{"formula": "NbTiSi2", "sg": "Immm", "case": "+1% biaxial strain in the (001) plane", "xc": "LAK", "average DOS within approximately ±0.2 eV of the Fermi level [states/eV per atom]": 0.408, "average Fermi velocity [10⁵ m/s]": 5.971}
{"formula": "Hf4CN3", "sg": "I4/mmm", "case": "at 8 GPa", "xc": "PBEsol", "average DOS within approximately ±0.2 eV of the Fermi level [states/eV per atom]": 0.251}